Calculated properties

| Compound | Symmetry | Case | Method | Remark | Conduction-band effective mass [m_0] |
|---|---|---|---|---|---|
| Cu3In2AlO6 | C2/m | -1% uniaxial strain along [100] | optB88-vdW | - | 0.47 |
| ordered GeS0.75Se0.25 | Imm2, No. 44 | - | rev-vdW-DF2 | - | 0.26 |
| ordered W0.75Mo0.25Te2 | Pmm2, No. 25 | -1.5% biaxial strain in the (010) plane | rev-vdW-DF2 | doubtful | 0.41 |
| GeSi7 | Cm | +1.2% biaxial strain in the (001) plane | DFT-PBEsol | doubtful: the gap is so narrow that the bands may be inverted | 0.26 |